DFT (LDA) predicts that the (010) surface of CdZn2Te3 [Imm2] (6.6 Å film) has a calculated energy gap of 1.5 eV.
vdW-DF2 predicts that VRe2O8 [P-3m1, no. 164] has an average volume per atom of 16 A^3/atom.
DFT-PBEsol gives F-site O (site 1 of 2) in trirutile Li2TiF6 (8.33% O-doped) a calculated energy gap between occupied and unoccupied states of 0.433 eV.
PET-OMat-S (machine-learned potential) predicts that the (010) face of La3In2Ga2 [C2/m, no. 12] (d_slab = 6.2 Å) has a γ_surf of 0.8 J m⁻².
EV93 gives Ni-site Pd (next to 2 Fe, 2 Mn and 8 Ni) in MnFeNi6 [P4/mmm, no. 123] (substitution level 1/24) a DOS within ~0.4 eV of EF of 0.701 states/eV per atom, a spin polarization P close to the Fermi level of -33.61 %, a M_tot per cell of 40.31 μB and a largest local magnetic moment (spin contribution) of 3.419 μB.
hybrid DFT (HSE06) gives the (100) face of Cs2GeF2Cl4 [I4/mmm, no. 139] (d_slab = 14.0 Å) an ionization potential of 7.7 eV.
r2SCAN+D3(BJ) gives a 2D slab of Mo4ReS9Te [Cm, no. 8] (1L) a DOS within ~0.2 eV of EF of 0.286 states/eV per atom, a spin polarization P close to the Fermi level of 6.74 % and a largest local magnetic moment (spin contribution) of 0.430 μB.
DFT (r2SCAN) gives the (100) surface of CaMgPt2Al [I-4m2] (6.1 Å film) a calculated energy gap of 0.0 eV.
vdW-DF2 predicts that Ta-site Ir in orthorhombic LaTaO4 (substitution level 1/4) (remark: doubtful: it includes the strain energy of another functional's geometry) has an energy of substitution of 8.9 eV.
r2SCAN+SOC predicts that the (110) face of CsCl-type LaAg [Pm-3m, no. 221] (d_slab = 10.6 Å) has a calculated energy gap of 0.0 eV. Experimentally, bulk LaAg (Pm-3m) has a band gap of 0 eV (a metal, no gap).
r2SCAN+rVV10 predicts that the (10-10) face of ScNiSn [P-62m, no. 189] (d_slab = 18.5 Å) has a DOS within ~0.2 eV of EF of 0.485 states/eV per atom.
DFT-PBEsol gives CaLa4Y [P4/mmm, no. 123] (remark: without LO-TO splitting) a top zone-centre optical mode of 135 1/cm.
DFT-PBEsol gives Sr3PdP4 [Immm, no. 71] a DOS within ~0.2 eV of EF of 0.271 states/eV per atom.
DFT (r2SCAN) predicts that Sn substituting for As in Cu2AsO4 [I41/amd] (1 in 4) has a DOS within ~0.4 eV of EF of 0.279 states/eV per atom, a spin polarization P close to the Fermi level of -98.78 %, a M_tot per cell of 5.001 μB and a largest local magnetic moment (spin contribution) of 0.490 μB.
optB88-vdW gives the (110) face of V3Ir [Fm-3m, no. 225] (d_slab = 4.2 Å) a DOS within ~0.2 eV of EF of 1.044 states/eV per atom.
DFT-PBEsol gives Te substituting for Cu in AgCu2PS4 [Pmn21] (1 in 8) (remark: doubtful: the moment doesn't fit the electron count, so bands are partly filled on this k-mesh) a M_tot per cell of 0.730 μB and a largest local magnetic moment (spin contribution) of 0.139 μB.
DFT (LDA) predicts that the (100) face of BaMgBiH [P4/nmm, no. 129] (d_slab = 4.7 Å) has an ionization potential of 3.4 eV.
hybrid DFT (HSE06) gives the (100) face of Y5SiSe4 [I4/m, no. 87] (d_slab = 4.5 Å) (remark: doubtful: it includes the strain energy of another functional's geometry) a γ_surf of 1.0 J m⁻².
DFT (r2SCAN) gives the (110) face of AgCu2Zn3 [P4/mmm, no. 123] (d_slab = 6.0 Å) an avg. NN distance rNN of 2.542 Å, a film thickness (nucleus to nucleus) of 4.280 Å and a min. internuclear distance of 2.442 Å.
N12 predicts that Hf5Te4 [I4/m, no. 87] has a DOS within ~0.2 eV of EF of 0.589 states/eV per atom.
BEEF-vdW predicts that the (001) face of CuZn2P2O8 [P-1, no. 2] (d_slab = 12.3 Å) (remark: doubtful: it includes the strain energy of another functional's geometry) has a γ_surf of 0.3 J m⁻².
PBEsol+D3(BJ) gives a neutral Ga vacancy defect (site 4 of 5) in Ga5Al2Sb7 [R3m, no. 160] (vs. pure elements, 42 atoms/cell) (remark: doubtful: it includes the strain energy of another functional's geometry) a defect formation enthalpy ΔHf of 2.3 eV.
DFT (r2SCAN) gives a neutral S vacancy (next to 1 Hg, 1 Mg and 2 Zn) in Mg2Hg2ZnS5 [Cm] (30-atom cell) a calculated largest energy gap near the Fermi level of 1.938 eV and a calculated energy gap between occupied and unoccupied states of 1.938 eV.
optPBE-vdW gives a (100) film of SrMnSi (about 10 Å thick (on the ordered crystal's own axes), with La for the outermost Sr) (remark: doubtful) a net magnetization of 0.3 μB/atom.
DFT (r2SCAN) predicts that Ag-site Au in PtAg3 [Pm-3m, no. 221] (substitution level 1/24) has a cell parameter a of 4.052 Å, an average distance from the dopant site to its 12 nearest neighbors of 2.868 Å and a lattice volume change on a per-atom basis of 0.064 %.
hybrid DFT (HSE06) gives the (001) face of CoGaGe [P4/nmm, no. 129] (d_slab = 10.9 Å) a calculated energy gap of 0.0 eV.
r2SCAN+D3(BJ) predicts that Cd4SSe3 [Pm, no. 6] has a calculated largest energy gap near the Fermi level of 1.199 eV and a calculated energy gap between occupied and unoccupied states of 1.199 eV.
DFT (r2SCAN) gives Ca2MgCu4 [I4/mcm, no. 140] a cell parameter a of 7.464 Å, a cell length c of 10.29 Å, a mass density of 4.156 g cm⁻³, an avg. NN distance rNN of 2.594 Å and a min. internuclear distance of 2.355 Å.
DFT-PBEsol predicts that the (100) face of AlB2P2As [C2, no. 5] (d_slab = 15.4 Å) has an electron affinity χ of 4.5 eV.
DFT (r2SCAN) gives the (100) face of RuSn2 [I4/mcm, no. 140] (d_slab = 9.5 Å) a work function of 4.4 eV.
DFT (LDA) predicts that a neutral W vacancy defect in MnWN2 [P63/mmc, no. 194] (vs. pure elements, 32 atoms/cell) (remark: doubtful: it includes the strain energy of another functional's geometry) has a defect formation enthalpy ΔHf of 2.4 eV.
vdW-DF2 predicts that the (100) surface of Pb4CdS5 [Immm] (8.2 Å film) (remark: doubtful: the cells may differ in a second way, such as a distortion that only some of them made, so their differences needn't come from the stated change) has an ionization potential of 5.1 eV.